| crystal | case | functional | remark | result |
|---|---|---|---|---|
| otherwise H-passivated Si(001)-2×1 surface | reaction SiH2Cl2(g) → SiH2Cl* + Cl* (dissociative adsorption) at the two atoms of one dimer (bare Si and bare Si), lateral cell area of 2.36 nm² | HSE06-D3(BJ)//r²SCAN+rVV10 | not checked against measurements | binding energy before reaction (negative if bound) -0.54 eV; energy change on going from the separated reactants to the product -2.59 eV |
| InGaZnO₄ in the amorphous state | O atom (neighbours Ga at 1.84 Å (which has 5 O), Zn at 2.05 Å (6 O), In at 2.09 Å (5 O)), no defects, quench #2, broadening = 1 eV, energy calibrated to expt. ZnO peak | LAK with a full core hole on r²SCAN geometries | such values missed their lab check; a learned potential made the glass | O K-edge onset energy (σ = 0.25 Mb) 531.56 eV; O K-edge XAS centroid (528–548 eV) 538.60 eV; O K-edge XANES peak energy (peak 1 of 3) 534.5 eV; energy of the 2nd of 3 maxima in the oxygen K-edge X-ray absorption spectrum 540.5 eV; O K-edge XAS peak energy E_peak (3rd of 3) 542.9 eV |
| cubic boron arsenide | C on the As site (C_{As}), defect charge -1, concentration 1e20 cm⁻³, carrier-phonon scattering not included | r²SCAN + T-matrix and Boltzmann transport | this method missed its lab check on dopants that give free carriers | average phonon-defect scattering rate at 1.5 THz due to the mass difference only 0.15 ns⁻¹; average phonon-defect scattering rate at 2 THz due to the mass difference only 0.45 ns⁻¹; average phonon-defect scattering rate at 3 THz due to the mass difference only 2.1 ns⁻¹; average phonon-defect scattering rate at 4 THz due to the mass difference only 6.9 ns⁻¹; average phonon-defect scattering rate at 6 THz due to the mass difference only 38 ns⁻¹; average phonon-defect scattering rate at 8 THz due to the mass difference only 62 ns⁻¹ |
| gas-phase dissociation triaz⁻ → (CH3)2CHNN + NiPr⁻ | parent molecule: the neutral radical of the 1,3-diisopropyltriazenido ligand | ωB97M-V//ωB97X-D3(BJ) | not checked against measurements | dissociation energy at 0 K 3.29 eV |